* nitrided SiO2 on the (0001) and (000-1) faces of 4H-SiC, Si atom (bonded to 4 O at 1.59 to 1.65 Å; 3.4 Å from the defect's centre; 2.3 Å into the amorphous SiO2 from the interface at the C face (000-1) of 4H-SiC) at interstitial O (charge +1; spin moment 1 μB; 0.8 Å into the 4H-SiC from the interface at the C face (000-1) of 4H-SiC) in a stack: HSE06 ΔSCF (remark: atoms' shifts narrowly missed their lab check; one small model of the interface; the mean of any spin-split line; a lower structure may be missing; the frozen core made Si's shifts 12% too large in test molecules) ΔBE (Si 2p, same atom, with defect minus without) 0.90 eV
* SiO2 on Si0.75Ge0.25(110) strained to Si, Si atom (bonded to 4 O at 1.61 to 1.63 Å; 4.9 Å from the defect's centre; 5.0 Å into the amorphous SiO2 from the interface) at a Si dangling bond (backed by three O) (charge 0; spin moment 1 μB; 4.3 Å into the amorphous SiO2 from the interface) in a stack: HSE06 ΔSCF (remark: atoms' shifts narrowly missed their lab check; one small model of the interface; the mean of any spin-split line; the frozen core made Si's shifts 12% too large in test molecules) ΔBE (Si 2p, same atom, with defect minus without) 0.00 eV